Simulation summary

rev-vdW-DF2 run on elementary step SiF3* → SiF2* + F* at the Co/Si-terminated (110) surface of CoSi2 finished: stretched Si-F bond length in the TS geometry (bond breaking) = 2.58 Å, ν‡ (magnitude of the imaginary frequency, fixed slab) = 40 cm-1, transition-state net Bader charge of the adsorbate = -0.61 e, E_ZPE(TS) − E_ZPE(IS) = -0.03 eV